Computed values

Calculations on ErOCl (P4/nmm, #129) with hybrid DFT (HSE06) yield a calculated E$_{gap}$ of 3.79 eV. With DFT (r2SCAN), we obtain for ZrTi$_{3}$Co$_{2}$Ge$_{2}$ (Pm, #6) a volume per atom of 15.5 Å³ per atom. With DFT (PBEsol), we obtain for InGa$_{6}$N$_{7}$ (R3m, #160) (-1.5% uniaxial strain along [1-100]) an effective mass of electrons of 0.13 m_0. Calculations on KAgPtF$_{6}$ (P312, #149) (-1% biaxial strain in the (0001) plane) with DFT (r2SCAN) yield a volume per atom of 17.5 Å³ per atom. Calculations on Be2Zn3S3Te2 (R3m) with B3LYP yield a calculated E$_{gap}$ of 1.89 eV. Calculations on Ba$_{2}$PtAl (R3m, #160) with rev-vdW-DF2 yield a density of states within about 0.2 eV of the Fermi energy of 1.034 states/eV per atom and a mean Fermi velocity ⟨v$_{F}$⟩ of 2.994 10⁵ m/s. With hybrid DFT (HSE06), we obtain for CdAl$_{2}$O$_{4}$ (P2$_{1}$/m, #11) (+2% biaxial strain in the (001) plane, other dimensions held) a calculated E$_{gap}$ of 4.12 eV. Calculations on Ru$_{3}$ZnSi$_{2}$ (P4/mmm, #123) (at 9 GPa) with DFT (r2SCAN) yield a volumetric change of -3.381 %. With AM05, we obtain for Fe3Pt8 (C2/m) a density of states within about 0.4 eV of the Fermi energy of 0.995 states/eV per atom, a spin polarisation of the electronic states near the Fermi level of -14.07 % and a largest local magnetic moment (spin contribution) of 3.132 μB. Calculations on MnAgTl$_{2}$Te$_{4}$ (I$\bar{4}$2m, #121) with DFT-LDA yield a density of states within about 0.2 eV of the Fermi energy of 0.394 states/eV per atom, a spin polarisation of the electronic states near the Fermi level of -39.09 % and a largest local magnetic moment (spin contribution) of 3.616 μB. Calculations on HgReF$_{6}$ (R$\bar{3}$, #148) with hybrid DFT (HSE06) yield a net spin moment of 0.12 Bohr magnetons per atom. Calculations on BeHg3S2Se2 (R3m) with hybrid DFT (HSE06) yield a calculated minimum vertical band gap of 0.516 eV.